- Cu in Fm-3m, cleavage through a sheet of Ru on Cu sites in the (111) plane, 9.04 Ru per nm² or 1 per 2 primitive cells of the plane, neutral cell, cut between atomic planes 2.06 Å apart: r2SCAN+rVV10 on r2SCAN geometries (remark: not checked against measurements) change in rigid work of separation per Ru atom relative to the pure crystal 0.26 eV, critical stress σ_c for rigid cleavage, estimated at the r²SCAN peak-stress opening 27.2 GPa, estimated change in peak cohesive stress (σ_max − σ_max,pure)/σ_max,pure at the r2SCAN peak-traction opening 12.7 %